Simulation summary

r²SCAN run on amorphous InGaZnO4 of low density (5.53 g/cm³), O atom (bonded to 1 In, 1 Ga and 1 Zn; 2.69 Å from the defect) at an O vacancy (charge 0; the missing O was bonded to 2 In and 1 Ga; nearest metals Ga at 1.8 Å, In at 1.8 Å, In at 2.7 Å, Ga at 2.9 Å and Zn at 3.3 Å) (remark: not checked against measurements; a learned potential made the glass; with the core hole its sign may differ) finished: initial-state O 1s binding energy relative to the average for oxygen in the defect-free film = -0.60 eV, ΔE_B(O 1s, initial state) with respect to the same site in the defect-free cell = 0.06 eV